Computed values

compound & symmetry & method & formation energy [eV/atom] \\
\hline
Cs$_2$SnI$_2$Cl$_2$ & Fmm2 & r2SCAN+rVV10 & -1.60 \\
ordered AgIn$_{0.5}$Ga$_{0.5}$S$_2$ & I-4 & r2SCAN meta-GGA & -0.60 \\